Simulation summary

Formula & Space group & System & Theory & (ρλ)_c [10⁻¹⁶ Ω m²] \\
\hline
Ti3Cu2Pd & P4/mmm & on the lattice of Ti3Ir2Pd & PBEsol & 22.64 \\